First-principles data

CdTe, V_{Cd}–F_{Te} complex, in the q = +1 charge state by r2SCAN meta-GGA (remark: such values missed their lab check, which had only other elements) => initial-state Cd 3d core-level binding-energy shift relative to the perfect crystal, averaged over 2 atoms 3.0 Å from the defect center 0.01 eV, initial-state chemical shift of the tellurium 3d binding energy for one atom 3.7 Å from the centre of the defect, referenced to the perfect lattice -0.34 eV, initial-state Te 3d core-level binding-energy shift relative to the perfect crystal, averaged over 2 atoms 3.8 Å from the defect center 0.77 eV, initial-state chemical shift of the cadmium 3d binding energy for one atom 4.0 Å from the centre of the defect, referenced to the perfect lattice 0.58 eV, initial-state Te 3d core-level binding energy shift relative to the pristine crystal, averaged over 2 atoms at 4.5 Å from the defect center (lower value of 2 inequivalent site types at that distance) 0.13 eV, initial-state Te 3d core-level binding energy shift relative to the pristine crystal, averaged over 2 atoms at 4.5 Å from the defect center (higher value of 2 inequivalent site types at that distance) 0.40 eV